DFT results

Crystal & Symmetry & Case & Method & Mean outward displacement of first-shell atoms from the defect site [Å] & Largest host-atom relaxation distance [Å] \\
\hline
monoclinic ordered SnGe$_{1.5}$Si$_{0.5}$N$_{4}$ & No. 8 & neutral missing nitrogen atom (site 6 of 6), periodic cell with 28 atoms & PBEsol & 0.047 & 0.244 \\